First-principles data

With r2SCAN, we obtain for HfTi3N2 (space group P-3m1) a ħω_p of 2.69 eV, a Fermi-surface rms average of vF of 1.99 ×10⁵ m/s, an interconnect figure of merit ρλ of 14.9 ×10⁻¹⁶ Ω m², a lowest Drude plasma frequency of 2.46 eV, a max. plasma freq. of 2.80 eV and a resistivity × MFP along the best axis of 14.1 ×10⁻¹⁶ Ω m². Calculations on tetragonal Mg-Au-Zn compound MgAu5Zn (space group P4/mmm) with r2SCAN yield a (ρλ)_max (worst transport axis) of 11.7 ×10⁻¹⁶ Ω m². Calculations on trigonal Al2BaGeSi (space group P3m1) with r2SCAN yield a Ba 5d partial density of states at the Fermi level per eV per Ba atom of 0.11, an Al 3p partial density of states at the Fermi level per eV per Al atom of 0.034, a Ge 4s partial density of states at the Fermi level per eV per Ge atom of 0.008, a Ge 4p partial density of states at the Fermi level per eV per Ge atom of 0.11 and a Si 3p partial density of states at the Fermi level per eV per Si atom of 0.092. With HSE06, we obtain for monoclinic potassium indium plutonium chloride K2InPuCl6 (space group P2_1/c) a computed smallest direct gap of 3.19 eV. Calculations on orthorhombic zirconium nickel silicide Zr2NiSi (space group Amm2) with r2SCAN yield a reflectivity for light of wavelength 450 nm of 44 %, a reflectivity for light of wavelength 550 nm of 51 %, a reflectivity for light of wavelength 633 nm of 58 % and a reflectivity for light of wavelength 650 nm of 58 %. With HSE06, we obtain for LaMgB3O7 (space group Cmme) a computed smallest direct gap of 6.10 eV and a computed SOC-corrected band gap of 6.09 eV. Calculations on tetragonal NH4CrF4 (space group P4_2/mbc) with r2SCAN+U+rVV10 shifted to the HSE06 gap yield an E_onset (direct absorption, α = 1/μm) of 5.89 eV, a computed blueshift of the absorption onset from the bandgap of 0.76 eV, an E_onset (direct absorption, α = 10/μm) of 6.87 eV, an α_dir(589 nm) of 0.00 per μm and a theoretical maximum power conversion efficiency of a 0.5 μm thick solar cell from direct absorption of 0.0 %. With r2SCAN+rVV10, we obtain for rhombohedral potassium lutetium telluride KLuTe2 (space group R-3m) a me* in the ab plane of 0.38 mₑ and a c-axis electron effective mass of 0.76 mₑ. With r2SCAN, we obtain for tetragonal Ba-Mg-Sn compound BaMg2Sn2 (space group P4/nmm) an unscreened free-carrier plasma energy ħω_p of 4.18 eV, a smallest principal value of unscreened ħω_p of 0.51 eV, a lowest volume plasmon energy Ep of 11.14 eV, a solar absorptance αs (opaque) of 49 %, a T_lum (film thickness 10 nm) of 22 % and a width of the hyperbolic region of 0.83 eV. Calculations on K2TiBr2Cl4 (space group I4/mmm) with r2SCAN+rVV10 yield an electron effective mass for density of states calculations of 7.7 mₑ, an effective density of states for electrons at room temperature of 5.4e+20 cm⁻³, an energy of the next conduction band above the lowest one of 0.00 eV, an effective mass (holes) of 1.5 mₑ, a DOS effective mass m*_DOS (holes) of 4.0 mₑ and an effective density of states for holes at room temperature of 2e+20 cm⁻³. Calculations on tetragonal SnCdCuAgSe4 (space group I-4) with HSE06 + SOC yield a mh* in the heaviest direction of 0.83 mₑ, a DOS effective mass m*_DOS (holes) of 0.50 mₑ and an effective density of states for holes at room temperature of 9e+18 cm⁻³. With r2SCAN, we obtain for tetragonal Sr-Zr-Pt compound SrZrPt (space group P4/nmm) a volume of 27.6 Å³ per atom.